crystal, system, method, remark, ΔE vs. 0.687 rocksalt MgO + 0.313 wurtzite BeO [meV per formula unit]
rock-salt-structured MgO with Mg-site Be substitution (5 in 16 f.u.), "single SQS, relaxed to zero stress", LDA, not checked against measurements, 340.2